First-principles data

Within DFT-PBEsol, La5CS4 (I4/m) is found to have a density of states within about 0.2 eV of the Fermi level of 0.430 states/eV per atom, a shear modulus (Hill average) of 48.21 GPa, a Young's modulus (Hill average) of 122.7 GPa, an elastic constant C11 of 187.3 GPa, an elastic constant C12 of 53.10 GPa and an elastic constant C13 of 29.01 GPa.
Within MN12-SX, Zn3SiGe2P6 (C2) is found to have a computed band gap of 0.8 eV.
a ScAsTe(100) slab (P4/nmm) (9.7 Å thin film) was studied in r²SCAN+SOC (remark: doubtful: it includes the strain energy of another functional's geometry), where its surface energy equals 0.9 J/m2.
Within MS1, NbV3O10 (Pm) is found to have a computed band gap of 2.0 eV.
a Ti3InN(100) slab (C2/m) (17.7 Å thin film) was studied in SCAN+rVV10, where its computed band gap equals 0.0 eV.
A neutral Th-site vacancy in ThIr2Ge2 (P4/nmm) (40-atom simulation cell, with respect to the elemental phases) was studied in DFT-HSE06 (remark: doubtful: it includes the strain energy of another functional's geometry), where its formation energy equals 5.3 eV.
As at the Si position in Ge11Si (C2) (1-in-4 replacement) was studied in r²SCAN+rVV10 (remark: doubtful), where its substitution energy equals 0.5 eV.
BaCu2Te2 (Pnma) was studied in DFT-PBEsol, where its volume equals 25 Å³/atom.
Al3InN4 (Amm2) was studied in DFT-PBEsol, where its bulk modulus equals 171 GPa.
TaFe2Pt (I-4m2) was studied in MACE-MPA-0 (machine-learned potential) (remark: without LO-TO splitting), where its highest zone-center phonon frequency equals 199 cm-1.
A neutral Ir-on-Ca antisite (14-fold site) in Ca5Ir2Bi (Fmmm) (32-atom cell, from the pure elements) was studied in DFT-r2SCAN, where its formation energy equals 1.2 eV.
La2Y4Sn3O2 (I4/mmm) was studied in DFT-HSE06, where its computed band gap equals 0.0 eV.